| compound | space group | method | electronic dielectric constant used for the polaron calculation | static dielectric constant ε0 in the Fröhlich polaron model | mode-averaged longitudinal polar-optical phonon energy [meV] |
|---|---|---|---|---|---|
| Cu3VO4 | #15 | r²SCAN | 9.75 | 14.9 | 36 |